PBE+D3(BJ) gives PtSTe in No. 156 an a of 3.834 Å, a c of 4.720 Å, a crystal density of 9.803 g/cm³, an average distance from each atom to its closest neighbor of 2.543 Å and a mean interlayer distance of 4.720 Å.
DFT (PBEsol) gives the (110) surface of FeNi2Zn in Pmmm (8.1 Å film) an electron work function of 4.95 eV.